{"formula": "ordered YSc₀.₅In₀.₅N₂", "sg": "P4/mmm, #123", "case": "-0.5% biaxial strain in the (001) plane", "xc": "PBEsol", "E(ε) − E(0) [meV/atom]": 0.866, "average in-plane stress (tensile positive) [GPa]": -1.933}
{"formula": "ordered Sc₀.₅In₀.₂₅Ga₀.₂₅N", "sg": "Amm2, #38", "case": "-2.4% uniaxial strain along [100]", "xc": "r2SCAN", "E(ε) − E(0) [meV/atom]": 4.550, "axial stress under uniaxial loading (tensile positive) [GPa]": -4.317}
{"formula": "In₂NP", "sg": "P3m1, #156", "case": "+1.5% biaxial strain in the (0001) plane, other dimensions held", "xc": "HSE06", "E(ε) − E(0) [meV/atom]": 5.560, "average in-plane stress (tensile positive) [GPa]": 2.863}
{"formula": "Li5PS", "sg": "P4/mmm", "case": "+1.6% uniaxial strain along [001], other dimensions held", "xc": "r2SCAN+D3(BJ)-ATM", "E(ε) − E(0) [meV/atom]": 0.845, "axial stress under uniaxial loading (tensile positive) [GPa]": 1.217}
{"formula": "Nb₅Mo₃", "sg": "P4/mmm, #123", "case": "-1% biaxial strain in the (100) plane", "xc": "SevenNet-l3i5 (machine-learned potential)", "E(ε) − E(0) [meV/atom]": 2.257, "average in-plane stress (tensile positive) [GPa]": -2.066}
{"formula": "ordered InGa₀.₅Al₀.₅Sb₀.₅As₂.₅", "sg": "Cm, #8", "case": "+1.5% uniaxial strain along [001]", "xc": "r2SCAN", "E(ε) − E(0) [meV/atom]": 1.064, "axial stress under uniaxial loading (tensile positive) [GPa]": 0.870}
{"formula": "two-layer pseudowollastonite (CaSiO₃)", "sg": "C2/c, #15", "case": "+2% biaxial strain in the (001) plane, other dimensions held", "xc": "MACE-MPA-0 (machine-learned potential)", "E(ε) − E(0) [meV/atom]": 5.141, "average in-plane stress (tensile positive) [GPa]": 2.859}
{"formula": "ordered In₀.₅Ga₀.₂₅Al₀.₂₅Sb₀.₇₅As₀.₂₅", "sg": "P1, #1", "case": "+2% biaxial strain in the (001) plane", "xc": "r2SCAN", "E(ε) − E(0) [meV/atom]": 5.779, "average in-plane stress (tensile positive) [GPa]": 1.495}
{"formula": "chalcopyrite-type ZnGeP₂", "case": "-1.5% biaxial strain in the (001) plane", "xc": "AM05", "E(ε) − E(0) [meV/atom]": 3.982, "average in-plane stress (tensile positive) [GPa]": -2.104}
{"formula": "ScBiO₃", "sg": "Cc, #9", "case": "-3% biaxial strain in the (001) plane", "xc": "PET-OMAD-S (machine-learned potential)", "E(ε) − E(0) [meV/atom]": 11.99, "average in-plane stress (tensile positive) [GPa]": -5.078}
{"formula": "Cs₂SrPb₂Se₄", "sg": "C2/m, #12", "case": "-0.5% biaxial strain in the (001) plane", "xc": "r2SCAN", "E(ε) − E(0) [meV/atom]": 0.235, "average in-plane stress (tensile positive) [GPa]": -0.207}
{"formula": "SrNi₂As₂", "sg": "I4/mmm, #139", "case": "+3% biaxial strain in the (100) plane, other dimensions held", "xc": "MACE-MPA-0 (machine-learned potential)", "E(ε) − E(0) [meV/atom]": 13.32, "average in-plane stress (tensile positive) [GPa]": 3.622}
{"formula": "Li₂AlIrO₄", "sg": "P2/m, #10", "case": "+1% biaxial strain in the (100) plane", "xc": "MACE-MPA-0 (machine-learned potential)", "E(ε) − E(0) [meV/atom]": 2.056, "average in-plane stress (tensile positive) [GPa]": 3.573}
{"formula": "Ag₂CuAsTe₄", "sg": "I-4, #82", "case": "-1% biaxial strain in the (110) plane", "xc": "HSE06", "E(ε) − E(0) [meV/atom]": 1.356, "average in-plane stress (tensile positive) [GPa]": -0.728}
{"formula": "Li₂CdSnS₄", "sg": "I-42m, #121", "case": "-3% biaxial strain in the (001) plane", "xc": "MACE-MPA-0+D3(BJ) (machine-learned potential)", "E(ε) − E(0) [meV/atom]": 6.874, "average in-plane stress (tensile positive) [GPa]": -1.724}
{"formula": "K₂Li₂SnTe₄", "sg": "Fmm2, #42", "case": "+2.4% biaxial strain in the (001) plane", "xc": "MACE-MPA-0+D3(BJ) (machine-learned potential)", "E(ε) − E(0) [meV/atom]": 4.752, "average in-plane stress (tensile positive) [GPa]": 0.993}
{"formula": "cubic CdTe", "case": "+1% biaxial strain in the (110) plane", "xc": "PET-OMAD-S+D3(BJ) (machine-learned potential)", "E(ε) − E(0) [meV/atom]": 1.404, "average in-plane stress (tensile positive) [GPa]": 0.668}
{"formula": "IrAg₂CuAl₄", "sg": "P3m1, #156", "case": "+1.6% uniaxial strain along [11-20], other dimensions held", "xc": "PET-MAD-S 1.6 (machine-learned potential)", "E(ε) − E(0) [meV/atom]": 2.521, "axial stress under uniaxial loading (tensile positive) [GPa]": 3.120}
{"formula": "ordered GaP₀.₂₅As₀.₅Sb₀.₂₅", "sg": "I-4, #82", "case": "-3% uniaxial strain along [110], other dimensions held", "xc": "SevenNet-0 (machine-learned potential)", "E(ε) − E(0) [meV/atom]": 6.226, "axial stress under uniaxial loading (tensile positive) [GPa]": -2.812}
{"formula": "BaAg2SiS2Te2", "sg": "C2", "case": "+2.4% biaxial strain in the (001) plane", "xc": "PBEsol", "E(ε) − E(0) [meV/atom]": 3.603, "average in-plane stress (tensile positive) [GPa]": 0.906}
{"formula": "NaCl-type BaO", "case": "-1.2% biaxial strain in the (001) plane", "xc": "optB88-vdW", "E(ε) − E(0) [meV/atom]": 3.219, "average in-plane stress (tensile positive) [GPa]": -2.005}
{"formula": "cinnabar (HgS)", "sg": "P3₂21, #154", "case": "+2.25% shear strain between [0001] and [1-100]", "xc": "LDA", "E(ε) − E(0) [meV/atom]": 0.820, "σ_shear [GPa]": 0.530}
{"formula": "ordered Zn₀.₅Hg₀.₅Se₀.₂₅Te₀.₇₅", "sg": "P3m1, #156", "case": "-1.6% biaxial strain in the (10-10) plane", "xc": "PBEsol", "E(ε) − E(0) [meV/atom]": 3.531, "average in-plane stress (tensile positive) [GPa]": -1.223}
{"formula": "stannite Cu₂CdSiTe₄", "sg": "I-42m, #121", "case": "-2% uniaxial strain along [100]", "xc": "PBEsol", "E(ε) − E(0) [meV/atom]": 1.372, "axial stress under uniaxial loading (tensile positive) [GPa]": -0.787}